Simulation summary

At the r2SCAN meta-GGA level, LaGaTeO6 [P-31c] shows an abs(CQ) for Ga of 6.30 MHz, a frequency of the uppermost Ga NQR line of 3.15 MHz, an electric field gradient (EFG) Vzz at tellurium nuclei of 1.82 ×10²¹ V/m², an EFG asymmetry (Te) of 0.00, an electric field gradient (EFG) Vzz at oxygen nuclei of 9.71 ×10²¹ V/m² and an EFG asymmetry (O) of 0.60.
At the r2SCAN meta-GGA level, Co₂Ca₄SrN₄ [P4/ncc] shows an abs(CQ) for Ca of 3.32 MHz, a frequency of the uppermost Ca NQR line of 0.686 MHz, an electric field gradient (EFG) Vzz at cobalt nuclei of -3.55 ×10²¹ V/m², an EFG asymmetry (Co) of 0.81, an abs(CQ) for Co of 36.1 MHz and a frequency of the uppermost Co NQR line of 7.18 MHz.